- Ca2Mg2SiGe (space group P21/m): HSE06 density 2.756 g cm⁻³, mean nearest-neighbour distance 2.864 angstrom
- Nb9Cu (space group Cmmm): r2SCAN density 8.587 g cm⁻³, mean nearest-neighbour distance 2.745 angstrom, lattice parameter a 3.365 angstrom, b 4.401 angstrom, unit cell dimension c 23.49 angstrom, average of the 14 shortest interatomic distances from the Nb site 3.030 angstrom
- potassium ytterbium selenide (space group P63/mmc): HSE06 density 5.467 g cm⁻³, mean nearest-neighbour distance 2.949 angstrom, lattice parameter a 4.116 angstrom, unit cell dimension c 15.32 angstrom, average of the 6 shortest interatomic distances from the K site 3.301 angstrom
- Al8P3Sb5 (space group P3m1): r2SCAN density 3.673 g cm⁻³, mean nearest-neighbour distance 2.510 angstrom, lattice parameter a 4.169 angstrom, unit cell dimension c 27.56 angstrom, average of the 4 shortest interatomic distances from the Al site 2.567 angstrom
- lanthanum manganese oxide La2Mn2O5 (space group Pbam): r2SCAN density 6.713 g cm⁻³, mean nearest-neighbour distance 2.083 angstrom, lattice parameter a 5.427 angstrom, b 10.77 angstrom, unit cell dimension c 3.958 angstrom, average of the 4 shortest interatomic distances from the Mn site 1.982 angstrom
- YLuLa2O6 (space group P-3m1): r2SCAN density 6.323 g cm⁻³, mean nearest-neighbour distance 2.311 angstrom, lattice parameter a 3.821 angstrom, unit cell dimension c 13.25 angstrom, average of the 5 shortest interatomic distances from the La site 2.292 angstrom
- ZrV6Mn2 intermetallic (space group C2/m): r2SCAN density 6.934 g cm⁻³, mean nearest-neighbour distance 2.496 angstrom, lattice parameter a 9.645 angstrom, b 2.946 angstrom, unit cell dimension c 9.122 angstrom, β (conventional cell) 110.6 deg
- niobium tungsten nickel silicide NbW3NiSi7 (space group Pmm2): PBEsol density 8.346 g cm⁻³, mean nearest-neighbour distance 2.478 angstrom, lattice parameter a 3.087 angstrom, b 8.705 angstrom, unit cell dimension c 6.662 angstrom, average of the 8 shortest interatomic distances from the Nb site 2.651 angstrom
- CuTiF6 (space group I4/m): PBEsol density 3.356 g cm⁻³, mean nearest-neighbour distance 1.876 angstrom, lattice parameter a 5.305 angstrom, unit cell dimension c 7.925 angstrom, average of the 6 shortest interatomic distances from the Ti site 1.870 angstrom
- BeCd6S7 (space group R3m): HSE06 density 4.502 g cm⁻³, mean nearest-neighbour distance 2.451 angstrom, lattice parameter a 4.061 angstrom, unit cell dimension c 70.36 angstrom, average of the 4 shortest interatomic distances from the Be site 2.321 angstrom
- CoNi5Si3 (space group I-4m2): PBEsol density 6.727 g cm⁻³, mean nearest-neighbour distance 2.260 angstrom, lattice parameter a 3.710 angstrom, unit cell dimension c 15.66 angstrom, average first-shell bond length around the Ni site 2.462 angstrom
- LiMgAg2Au3 intermetallic (space group C2): r2SCAN density 10.79 g cm⁻³, mean nearest-neighbour distance 2.780 angstrom, lattice parameter a 5.457 angstrom, b 9.688 angstrom, unit cell dimension c 5.525 angstrom, β (conventional cell) 118.1 deg
- ZnGeTe2 (space group P4/mmm): r2SCAN density 6.564 g cm⁻³, mean nearest-neighbour distance 2.919 angstrom, lattice parameter a 4.127 angstrom, unit cell dimension c 5.839 angstrom, average of the 6 shortest interatomic distances from the Zn site 2.919 angstrom
- Ni3PtCu3 intermetallic (space group R3m): PBEsol density 11.43 g cm⁻³, mean nearest-neighbour distance 2.487 angstrom, lattice parameter a 2.566 angstrom, unit cell dimension c 42.95 angstrom, average of the 12 shortest interatomic distances from the Ni site 2.533 angstrom
- FePt3Pd3 intermetallic (space group Cm): PBEsol density 15.80 g cm⁻³, mean nearest-neighbour distance 2.680 angstrom, lattice parameter a 9.084 angstrom, b 2.725 angstrom, unit cell dimension c 8.191 angstrom, β (conventional cell) 95.57 deg
- ordered Mg0.5Hg0.5Se (space group C2/m): r2SCAN density 7.114 g cm⁻³, mean nearest-neighbour distance 2.783 angstrom, lattice parameter a 13.21 angstrom, b 3.959 angstrom, unit cell dimension c 6.932 angstrom, β (conventional cell) 99.76 deg
- VMo3B4 (space group Cmc21), Cmc21 order with 50% unlike pairs: r2SCAN density 7.912 g cm⁻³, mean nearest-neighbour distance 2.053 angstrom, lattice parameter a 6.112 angstrom, b 8.964 angstrom, unit cell dimension c 5.854 angstrom
- Rb2CdSiTe4 (space group I-42m): r2SCAN density 4.739 g cm⁻³, mean nearest-neighbour distance 2.865 angstrom, lattice parameter a 8.884 angstrom, unit cell dimension c 7.296 angstrom, average of the 4 shortest interatomic distances from the Si site 2.550 angstrom
- TiTa4Fe5 intermetallic (space group P4/mmm): PBEsol density 12.82 g cm⁻³, mean nearest-neighbour distance 2.600 angstrom, lattice parameter a 3.005 angstrom, unit cell dimension c 15.07 angstrom, average of the 8 shortest interatomic distances from the Fe site 2.605 angstrom
- silver bismuth diselenide (space group R3m): PBEsol density 6.642 g cm⁻³, mean nearest-neighbour distance 2.667 angstrom, lattice parameter a 4.738 angstrom, unit cell dimension c 18.32 angstrom, average of the 4 shortest interatomic distances from the Se site 2.741 angstrom [measured: AgBiSe2 (room-temperature phase, hexagonal, P-3m1): density 7.94 g/cm³ (298 K, X-ray)]
- Hf5Fe4Au intermetallic (space group P4/mmm): PBEsol density 13.91 g cm⁻³, mean nearest-neighbour distance 2.706 angstrom, lattice parameter a 3.082 angstrom, unit cell dimension c 16.50 angstrom, average first-shell bond length around the Hf site 2.680 angstrom
- Sc5Ga4 intermetallic (space group C2/m): r2SCAN density 4.738 g cm⁻³, mean nearest-neighbour distance 2.732 angstrom, lattice parameter a 10.48 angstrom, b 4.489 angstrom, unit cell dimension c 9.084 angstrom, β (conventional cell) 124.3 deg
- zinc platinum fluoride ZnPtF6 (space group P-31c): PBEsol density 6.351 g cm⁻³, mean nearest-neighbour distance 1.957 angstrom, lattice parameter a 4.937 angstrom, unit cell dimension c 9.277 angstrom, average of the 6 shortest interatomic distances from the Pt site 1.947 angstrom [measured: ZnPtF6 (LiSbF6 type, R-3): density 6.31 g/cm³ (powder)]
- Mg3WAu12 intermetallic (space group P4/mmm): r2SCAN density 15.69 g cm⁻³, mean nearest-neighbour distance 2.879 angstrom, lattice parameter a 4.163 angstrom, unit cell dimension c 16.00 angstrom, average of the 12 shortest interatomic distances from the Au site 2.906 angstrom
- Ti4AlC2Te (space group P-6m2): r2SCAN density 5.271 g cm⁻³, mean nearest-neighbour distance 2.329 angstrom, lattice parameter a 3.209 angstrom, unit cell dimension c 13.07 angstrom, average of the 6 shortest interatomic distances from the Te site 2.801 angstrom
- lanthanum iron oxide La2FeO4 (space group Fmmm): r2SCAN density 6.928 g cm⁻³, mean nearest-neighbour distance 2.146 angstrom, lattice parameter a 5.433 angstrom, b 5.435 angstrom, unit cell dimension c 12.91 angstrom, average of the 4 shortest interatomic distances from the Fe site 1.921 angstrom
- hafnium molybdenum selenide HfMo2Se8 (space group P-3m1): HSE06+D3 (remark: doubtful: two programs disagree under rVV10) density 5.199 g cm⁻³, unit cell dimension c 6.595 angstrom
- titanium gallium fluoride TiGaF6 (space group R-3): PBEsol density 3.786 g cm⁻³
- LaScPtFeZn4 (space group Amm2): r2SCAN density 7.923 g cm⁻³, mean nearest-neighbour distance 2.608 angstrom, lattice parameter a 7.326 angstrom, b 4.098 angstrom, unit cell dimension c 9.722 angstrom, average of the 9 shortest interatomic distances from the Fe site 2.643 angstrom
- VMnFeGa intermetallic (space group P42/mmc): PBEsol density 8.368 g cm⁻³, mean nearest-neighbour distance 2.462 angstrom
- Zn6CAs2 (space group P-31m), at 10 GPa: PBEsol density 6.925 g cm⁻³, mean nearest-neighbour distance 2.111 angstrom, average first-shell bond length around the Zn site 2.020 angstrom
- C20H14MnS10 (space group P-1): r2SCAN+rVV10 density 1.785 g cm⁻³, mean nearest-neighbour distance 1.334 angstrom, lattice parameter a 7.409 angstrom, b 7.664 angstrom, unit cell dimension c 11.32 angstrom, average first-shell bond length around the S site 1.615 angstrom